Simulation summary

Calculations on an O atom (bonded to 3 In and 1 Zn; 2.85 Å from the defect) at an O vacancy holding one H (charge +1; as H on metal; the missing O was bonded to 3 In; nearest metals In at 2.1 Å, In at 2.1 Å, In at 2.2 Å, Zn at 2.9 Å and Ga at 3.4 Å) in amorphous InGaZnO4 quenched at 3 K/ps with DFT-r2SCAN (remark: such values missed their lab check; a learned potential made the glass) yield a ¹⁷O C_Q of -3.00 MHz and a η (EFG) of 0.33. With HSE06 on r2SCAN geometries, we obtain for an O atom (bonded to 3 Ga; 3.54 Å from the defect) at interstitial H (charge -1; as a hydroxyl; nearest metals Ga at 2.4 Å, Zn at 2.4 Å, Ga at 2.7 Å, Ga at 2.8 Å and Ga at 2.8 Å) in amorphous Ga-Zn oxide (Ga:Zn = 1:1) (remark: such values missed their lab check; a learned potential made the glass; metals trap two of the electrons, and in HSE06 such forms are almost never as stable as charge +1; includes a lasting rearrangement of the glass) a ¹⁷O C_Q of 4.36 MHz.